Simulation summary

| crystal | space group | system | method | density of states N(E) averaged over approximately E_F ± 0.2 eV [states/eV per atom] | spin polarization P close to the Fermi level [%] | largest single-site spin moment (m_max) [μ_B] |
|---|---|---|---|---|---|---|
| ordered W0.5Mo0.5Co3 | P-6m2, hexagonal | +2% [11-20] uniaxial strain | PBEsol | 0.894 | -3.63 | 0.251 |